gallium nitride (F-43m), silicon replacing nitrogen at the intrinsic stacking fault on the (111) plane, charge state -1; r2SCAN; distance from Si to its nearest atom (on the site nearest the fault plane): 2.189 Å; distance from Si to its nearest atom (far from the fault): 2.188 Å
ruthenium (P6_3/mmc), Ru-site Si at an ⟨a⟩ edge dislocation of the prismatic slip system, Burgers vector b = 1/3⟨11-20⟩, dislocation line ∥ [0001], glide plane (1-100), defect spacing along the line 8.5 Å; PBEsol; distance from Si to its nearest atom (in the bulk): 2.63 Å; Löwdin charge of Si (in the bulk): -0.27 e